{"compound": "NiPt2Co", "space_group": "P2/m", "system": "-1.2% (001) biaxial strain", "method": "HSE12", "volume [Å³/atom]": 13.5}
{"compound": "AgAuMg2", "space_group": "P4/mmm", "method": "LAK", "volume [Å³/atom]": 18.5}